DFT results

low-density non-crystalline InGaZnO4 (mass density 5.24 g/cm³), Zn atom (bonded to 3 O; to 4 O without the defect; 2.76 Å from the defect) at an O vacancy (charge +2; the missing O was bonded to 1 Ga and 3 Zn; nearest metals Zn at 1.8 Å, Ga at 2.0 Å, Zn at 2.8 Å, Zn at 2.8 Å and In at 3.5 Å) | DFT (r2SCAN) (remark: such values missed their lab check; a learned potential made the glass; includes a lasting rearrangement of the glass) | ⁶⁷Zn C_Q: 58.0 MHz | asymmetry parameter η of the electric field gradient tensor: 0.17